1. VPd (Pm-3m): DFT (LDA) magnetic moment per atom 0.86 μ_B/atom
2. Ni3Co3Nb2 (C222): DFT (LDA) magnetic moment per atom 0.17 μ_B/atom
3. hcp Ni (P63/mmc), +3% shear strain between [1-100] and [11-20]: HSE12 magnetic moment per atom 0.98 μ_B/atom; vs expt.: unstrained Ni (Fm-3m): saturation moment per atom 0.6 μB (bulk)
4. V3ScO4Cl4 (Fmm2): DFT (LDA) magnetic moment per atom 0.50 μ_B/atom